Simulation summary

ordered Hf0.5Zr0.5NbN2 (space group Pmm2) by GGA-PBE (remark: doubtful: it includes the strain energy of another functional's geometry) => energy of mixing from HfNbN2 and ZrNbN2 in the P-6m2 structure 0.536 meV/atom